DFT results

With r²SCAN, we obtain for Sr3Sc2Cu2O5Se2 (I4/mmm) an electron effective mass of 0.34 m_e.

Calculations on KOsOBr4 (C2/m) ([001] axis strained uniaxially by -1.6%) with rev-vdW-DF2 yield a density of states within about 0.2 eV of the Fermi level of 0.930 states/eV per atom.

Calculations on MnFeGe (Pmmn) (at 2 GPa) with r²SCAN yield a volume of 13.1 Å³/atom.

With HSE06, we obtain for CoNi3Cu2 (P-3m1) (remark: doubtful) a formation energy of -0.04 eV/atom.

Calculations on Ti4InCN2 (P-6m2) with PBEsol yield a computed band gap of 0.00 eV.

With SOGGA, we obtain for La2CoGa10 (I4/mmm) a computed band gap of 0.00 eV.

With DD-PBE0, we obtain for C18H8N4O2 (C2/m) (+1% uniaxial strain along [100]) a computed smallest direct gap of 3.734 eV.

With r²SCAN, we obtain for M-type LuTaO4 (C2/c) ((100) in-plane biaxial strain of +1%) a hole mass (harmonic mean over directions) of 1.764 m_e, an energy relative to the unstrained cell of 2.077 meV/atom and a mean in-plane stress, positive in tension of 3.303 GPa.

Measurements on ZnN6 (phase not stated) find a formation enthalpy of 52 kcal/mol (298.15 K). With PET-OMat-S+D3(BJ) (machine-learned potential), we obtain for ZnN6 (P21/c) a formation energy of 0.25 eV/atom.

When N2 (solid) is measured, the refractive index is 1.22 (at 488 nm, 60 K). Calculations on N (Immm) with HSE06+D3 yield an onset of strong absorption (10 per μm) of 10.35 eV, a reflectance at 589 nm of 2.145 %, a refractive index at 589 nm of 1.343, an extinction coefficient at 589 nm of 0.000, a refractive index at 193 nm of 1.419 and an extinction coefficient at 193 nm of 0.000.

Calculations on TiW (P4_2/mmc) with PBEsol yield a density of states within about 0.4 eV of the Fermi level of 1.310 states/eV per atom and an energy relative to the Fd-3m order of 4.955 meV/atom.

As measured, NbO2 (I41/a) has a band gap of 0.88 eV. With HISS, we obtain for rutile NbO2 a computed band gap of 0.00 eV.

With PBEsol, we obtain for MgSc4Al5 (P4/mmm) ((001) in-plane biaxial strain of -1.5%) a volume of 18.7 Å³/atom.

With EAM (force field), we obtain for bcc Fe (Im-3m) ((110) in-plane biaxial strain of +3%) an energy relative to the unstrained cell of 21.21 meV/atom and a mean in-plane stress, positive in tension of 9.013 GPa.

Calculations on MnAl2TiO6 (R3) (-0.5% biaxial strain in the (0001) plane) with SevenNet-l3i5 (machine-learned potential) (remark: not the ground state) yield a volume of 9.8 Å³/atom.

With BEEF-vdW, we obtain for Fe4CoGa5 (P4/mmm) (-1% biaxial strain in the (001) plane) a magnetic moment of 0.23 μB/atom.